Computed values

When an O atom (bonded to 3 Ga at 1.86 to 1.97 Å) in amorphous InGaZnO4 generated with a cooling rate of 270 K/ps (defect-free, melt-quenched sample 4) is calculated with r2SCAN with semicore states (remark: such values missed their lab check; a learned potential made the glass), the quadrupole coupling C_Q of ¹⁷O is 6.26 MHz.